{"formula": "surface reaction Al(CH₃)₂Cl₂(ads) + RuCl(CO)₃(ads) → Ru(CH₃)Cl(CO)₃(ads) + Al(CH₃)Cl₂(ads) on Al/Ru-terminated RuAl(110)", "xc": "rev-vdW-DF2", "remark": "the barrier may be far too high, as the path may not begin at the reactant's lowest pose; the path may not begin at the reactant's pose", "Al-C distance in the transition state (breaking bond) [Å]": 2.22, "C-Ru distance in the transition state (forming bond) [Å]": 2.48, "magnitude of the transition state's imaginary frequency (rigid slab) [cm-1]": 292, "net Bader charge on the adsorbate in the transition state [e]": -2.44, "zero-point correction to the forward barrier [eV]": 0.05}